compound  space group  system  method  remark  result
SnGe  P-6m2  -  DFT-LDA  -  computed HOMO-LUMO gap 0.000 eV
C54 RuAl2  -  Lu_Ru, substituted fraction x = 1/8  rev-vdW-DF2  -  computed HOMO-LUMO gap 0.000 eV
LaAgSb  P63/mmc  Si_Sb, substituted fraction x = 1/12  r2SCAN meta-GGA  -  computed HOMO-LUMO gap 0.000 eV
ordered In0.75Ga0.25As0.875Sb0.125  Cm  neutral Sb_In (site 3 of 6), cell size N_atoms = 48  DFT (PBEsol)  -  computed HOMO-LUMO gap 0.000 eV
RbPt2S3  R-3m  Ag_Pt (6-fold site), substituted fraction x = 1/8  r2SCAN meta-GGA  doubtful: a missing or small moment may come from starting with too little spin, or none  computed HOMO-LUMO gap 0.000 eV
Ta2Nb3V2N7  P3m1  P_N (site 1 of 7), 4.76% P doping  HSE06 hybrid DFT  -  computed HOMO-LUMO gap 0.000 eV
AgSnAsTe3  P21/m  In_Sn, substituted fraction x = 1/4  r2SCAN meta-GGA  -  computed HOMO-LUMO gap 0.000 eV
Zr2Sn3S5Se5  P3m1  Cl_S (site 3 of 5), substituted fraction x = 1/15  HSE06+D3(BJ)  -  computed HOMO-LUMO gap 0.000 eV
Sn5Ge8Si  Cm  -  r2SCAN+SOC  -  computed HOMO-LUMO gap 0.000 eV
CdIn2O4 (cadmium indate)  I41/amd  Ni_Cd, substituted fraction x = 1/4  HSE06 hybrid DFT  -  computed HOMO-LUMO gap 1.719 eV; cell spin magnetic moment 2 μ_B; largest atomic spin magnetic moment 1.763 μ_B
K2NiF4-type barium orthostannate  -  Rh_Sn, substituted fraction x = 1/5  HSE06 hybrid DFT  -  computed HOMO-LUMO gap 1.832 eV; cell spin magnetic moment 1 μ_B; largest atomic spin magnetic moment 0.692 μ_B
3R-silver indium oxide  -  Cr_Ag, 7.69% Cr doping  HSE06 hybrid DFT  -  computed HOMO-LUMO gap 0.116 eV; cell spin magnetic moment 5 μ_B
ordered Ga0.75Al0.25P0.75Sb0.25  Amm2  neutral Al_P (next to 4 Ga), cell size N_atoms = 32  HSE06 hybrid DFT  -  computed HOMO-LUMO gap 0.000 eV
Pb3CdSeTe3  Pmmm  Al_Cd, substituted fraction x = 1/4  DFT-LDA  -  computed HOMO-LUMO gap 0.000 eV
BaPt  P63/mmc  Al_Pt, 12.5% Al doping  SG4  -  computed HOMO-LUMO gap 0.000 eV
beta-MoSi2  P6222  Mn substituting for Si, 1 in 18  HSE06 hybrid DFT  doubtful: the moment doesn't fit the electron count, so bands are partly filled on this k-mesh  computed HOMO-LUMO gap 0.000 eV; cell spin magnetic moment 3.75 μ_B; largest atomic spin magnetic moment 3.966 μ_B
ordered Sn0.125Ge0.6875Si0.1875  Pm  C_Ge (site 7 of 11), substituted fraction x = 1/22  HSE06 hybrid DFT  -  computed HOMO-LUMO gap 0.187 eV
InGeTe  R-3m  -  HSE12  -  computed HOMO-LUMO gap 0.098 eV
Sc5Al3N8  Pmmm  C substituting for N (site 5 of 5), 12.5% C  DFT-LDA  -  computed HOMO-LUMO gap 0.000 eV
SrCo2Zn3  P6/mmm  -  r2SCAN meta-GGA  -  computed HOMO-LUMO gap 0.000 eV
Hf3Sn2S2Se8  P-3m1  Ga_Sn, substituted fraction x = 1/6  DFT (PBEsol)  -  computed HOMO-LUMO gap 0.000 eV
ordered In0.8Al0.2P0.4As0.6  Cm  neutral V_In (site 1 of 4), cell size N_atoms = 30  r2SCAN0  doubtful: the moment doesn't fit the electron count, so bands are partly filled on this k-mesh  computed HOMO-LUMO gap 0.000 eV; cell spin magnetic moment 2 μ_B; largest atomic spin magnetic moment 0.351 μ_B
In8As3Sb5  R3m  neutral In vacancy (site 6 of 8), 48-atom cell  HSE06 hybrid DFT  doubtful: the moment doesn't fit the electron count, so bands are partly filled on this k-mesh  computed HOMO-LUMO gap 0.000 eV; cell spin magnetic moment 1.993 μ_B; largest atomic spin magnetic moment 0.101 μ_B
Ga7P3AsSb3  Cm  -  r2SCAN+D3(BJ)  -  computed HOMO-LUMO gap 0.000 eV
Ga2Al4As3Sb3  Pm  neutral V_As (site 2 of 3), cell size N_atoms = 24  HSE06 hybrid DFT  -  computed HOMO-LUMO gap 0.000 eV
ordered GeSb2Se0.5Te3.5  Pm  neutral V_Te (site 6 of 7), cell size N_atoms = 28  rVV10  -  computed HOMO-LUMO gap 0.000 eV
InGa3N4  R3m  C substituting for N (site 3 of 4), 25% C  WC  -  computed HOMO-LUMO gap 0.000 eV
ScGa3Al2N6  P-4m2  Zn_Ga (site 1 of 2), substituted fraction x = 1/12  HSEsol  -  computed HOMO-LUMO gap 0.000 eV; largest atomic spin magnetic moment 0.205 μ_B
Sr3GeO5  P-43m  Bi substituting for Ge, 1 in 4  HSE06 hybrid DFT  -  computed HOMO-LUMO gap 1.493 eV; cell spin magnetic moment 1 μ_B; largest atomic spin magnetic moment 0.185 μ_B
ordered Sn0.125Ge0.25Si0.625  P-42m  neutral Cu_i, cell size N_atoms = 32  DFT (PBEsol)  -  computed HOMO-LUMO gap 0.000 eV
Y2ScAlO6  C2/m  P substituting for O (3-fold site), 1 in 36  PBEsol0  -  computed HOMO-LUMO gap 2.399 eV; cell spin magnetic moment 1 μ_B; largest atomic spin magnetic moment 0.391 μ_B
ZnSnAsSb  Cc  Hg substituting for Zn, 1 in 8  DFT-LDA  -  computed HOMO-LUMO gap 0.000 eV